TlGaBr2F2 [P4/mmm] by r²SCAN → magnetic moment per atom 0.00 μ_B/atom
LuFe2B6 [Immm] by r²SCAN → magnetic moment per atom 0.00 μ_B/atom